Pb substituting for Ru in B2 TiRu (Pm-3m) (12.5% Pb) was studied in GGA-PBEsol, where its electronic DOS in a window of about ±0.4 eV centered on the Fermi energy equals 0.680 states/eV per atom.